{"formula": "tetragonal Ba2GeHfO6", "sg": "P4/mmm", "case": "+1% uniaxial strain along [100]", "xc": "PBEsol", "theoretical smallest direct gap [eV]": 1.962}
{"formula": "trigonal AsS (arsenic monosulfide)", "sg": "P-3m1", "xc": "LDA", "remark": "doubtful: it relaxed to a cell whose proportions differ from the given one's by over 8%", "energy of formation [eV per atom]": -0.2, "measured": "As4S4 (α, monoclinic, P21/c): formation enthalpy -146 kJ/mol (298.15 K)"}
{"formula": "MgIn2S3", "sg": "P-3m1", "xc": "r²SCAN", "elastic constant C33 [GPa]": 110.0, "elastic constant C44 [GPa]": 27.32, "Poisson's ratio (Hill average)": 0.319, "longitudinal speed of sound in a polycrystal [km/s]": 4.766, "transverse speed of sound in a polycrystal [km/s]": 2.458, "elastic Debye temperature [K]": 297.3}
{"formula": "monoclinic Ga4S3Se", "sg": "Cm", "xc": "rev-vdW-DF2", "hole mass (harmonic mean over directions) [m_e]": 0.329}
{"formula": "rhombohedral SSeZn2", "sg": "R3m", "case": "at 3 GPa", "xc": "r²SCAN", "volume [Å³ per atom]": 20}
{"formula": "rhombohedral Pb7S6Te", "sg": "R-3m", "xc": "r²SCAN", "theoretical band gap [eV]": 0.7}
{"formula": "monoclinic CaP4Sr", "sg": "C2", "case": "at 3 GPa", "xc": "HSE06", "remark": "doubtful: the k-mesh, or the interpolation on it, may be too coarse", "density of states within about 0.2 eV of the Fermi level [states/eV per atom]": 0.166}
{"formula": "tetragonal Cd4S5Zn", "sg": "I-4m2", "case": "-2.4% biaxial strain in the (001) plane", "xc": "r²SCAN", "onset of strong absorption (10 per μm) [eV]": 3.219, "reflectance at 589 nm [%]": 19.65, "refractive index at 589 nm": 2.569, "refractive index at 193 nm": 2.423, "extinction coefficient at 193 nm": 1.723}